Computed values

At the DFT (r2SCAN) level, the Au2AgSn (110) surface [Cmcm] (10.2-Å-thick slab) (remark: doubtful) shows a density of electronic states g(E) within roughly 0.2 eV on either side of the Fermi level of 0.273 states/eV per atom.
At the r²SCAN+rVV10 level, the (010) surface of Fe3CoPdNi [Amm2] (3.6 Å film) shows a density of electronic states g(E) within roughly 0.2 eV on either side of the Fermi level of 0.716 states/eV per atom, a DOS spin polarization near E_F of -66.71 % and a highest spin moment of any atom of 3.139 μ_B.